Simulation summary

SrLiSn (space group #194), +1.5% biaxial strain in the (0001) plane, other dimensions held / PBEsol (remark: doubtful) / average DOS within approximately ±0.4 eV of the Fermi level: 0.218 states/eV per atom
Ga6N5P (space group P3m1), +3% biaxial strain in the (0001) plane / r2SCAN / average DOS within approximately ±0.4 eV of the Fermi level: 0.033 states/eV per atom
Nb2CN (space group Cmmm), Cmmm order / r2SCAN / average DOS within approximately ±0.4 eV of the Fermi level: 0.382 states/eV per atom
TaCoCu (space group Cmcm), +1.5% shear strain between [001] and [010] / PBE / average DOS within approximately ±0.4 eV of the Fermi level: 1.154 states/eV per atom / spin polarization near E_F: -3.30 % / maximum local spin moment: 0.913 μ_B
Ti3Mo3C2P4 (space group #164) / LDA / average DOS within approximately ±0.4 eV of the Fermi level: 0.438 states/eV per atom
HfTa3Si4 (space group #51), at 6 GPa / SCAN / average DOS within approximately ±0.4 eV of the Fermi level: 0.372 states/eV per atom
ordered Ti0.5Zr0.5Se2 (space group #164) / revPBE / average DOS within approximately ±0.4 eV of the Fermi level: 0.257 states/eV per atom
Pd2TeSe (space group P-6m2), at 2 GPa / PBEsol / average DOS within approximately ±0.4 eV of the Fermi level: 0.719 states/eV per atom
GaB3N2P2 (space group Cm), -2% biaxial strain in the (001) plane / GFN1-xTB (tight binding) / average DOS within approximately ±0.4 eV of the Fermi level: 0.122 states/eV per atom
CdMn5Te6 (space group #12) / PBE / average DOS within approximately ±0.4 eV of the Fermi level: 0.676 states/eV per atom / spin polarization near E_F: -7.26 % / maximum local spin moment: 3.746 μ_B
Ti6Ni16Ge7 (space group Fm-3m) / PBEsol / average DOS within approximately ±0.4 eV of the Fermi level: 0.706 states/eV per atom
ZrMoPt4Si6 (space group #6), +0.75% uniaxial strain along [001] / WC / average DOS within approximately ±0.4 eV of the Fermi level: 0.284 states/eV per atom
CoPtNi2Si4 (space group #11) / PBE / average DOS within approximately ±0.4 eV of the Fermi level: 0.307 states/eV per atom
HfTiOs2As2 (space group #38), +1% biaxial strain in the (100) plane / r2SCAN (remark: doubtful: the average over energy may be far from the value at the Fermi level itself, and can even change the other way) / average DOS within approximately ±0.4 eV of the Fermi level: 0.537 states/eV per atom
ReMoSe4 (space group #11) / PBE+D3(BJ) / average DOS within approximately ±0.4 eV of the Fermi level: 0.337 states/eV per atom
Mn5Si3-type Y5Si3, -1% uniaxial strain along [0001] / PBEsol / average DOS within approximately ±0.4 eV of the Fermi level: 0.687 states/eV per atom / E(ε) − E(0): 0.900 meV per atom / uniaxial normal stress (compression negative): -1.191 GPa
SnCSi2Te8 (space group P3m1) / PBEsol / average DOS within approximately ±0.4 eV of the Fermi level: 0.726 states/eV per atom
WZr3SeTe7 (space group #6) / optB88-vdW / average DOS within approximately ±0.4 eV of the Fermi level: 0.548 states/eV per atom
Co3NiSi8 (space group #166), -1% biaxial strain in the (0001) plane / PBEsol / average DOS within approximately ±0.4 eV of the Fermi level: 0.259 states/eV per atom / E(ε) − E(0): 2.912 meV per atom / average in-plane stress (σ_xx + σ_yy)/2 (tensile > 0): -3.663 GPa
TiZr2NbSi8 (space group Pmm2) / revTPSS / average DOS within approximately ±0.4 eV of the Fermi level: 0.345 states/eV per atom
Fe5CoSe6 (space group #164), -0.75% uniaxial strain along [11-20] / PBE / average DOS within approximately ±0.4 eV of the Fermi level: 1.111 states/eV per atom / spin polarization near E_F: -43.54 % / maximum local spin moment: 2.381 μ_B / E(ε) − E(0): 0.300 meV per atom / uniaxial normal stress (compression negative): -0.731 GPa
Pd2Se3S (space group P21) / LDA / average DOS within approximately ±0.4 eV of the Fermi level: 0.268 states/eV per atom
FeCl2 (space group C2/m), on the lattice of MnCl2 / revPBE (remark: doubtful) / average DOS within approximately ±0.4 eV of the Fermi level: 0.870 states/eV per atom
PbAs2Sb2O9 (space group #139) / PBE (remark: doubtful) / average DOS within approximately ±0.4 eV of the Fermi level: 0.098 states/eV per atom